near-interfacial silicon vacancy in a SiO2/Si0.75Ge0.25 heterostructure ((110) orientation, Si0.75Ge0.25 strained in plane to match silicon), 4.7 Å deep in Si0.75Ge0.25 from interface 1, site coordinated by 1 Ge and 3 Si
functional: HISS
remark: one site in one model; the same calculation in HSE06 missed its lab check
E(0/-1) − E_V, with E_V of Si0.75Ge0.25: 0.85 eV

an O vacancy with added N near the interface of HfO2/SiO2 on Si0.75Ge0.25(001) strained to Si, 0.1 Å into the amorphous SiO2 from interface 1, the upper (001) face of Si0.75Ge0.25 against SiO2
functional: r2SCAN meta-GGA
remark: one site in one model; the same calculation in HSE06 missed its lab check
E(0/-1) − E_V, with E_V of Si0.75Ge0.25: 0.10 eV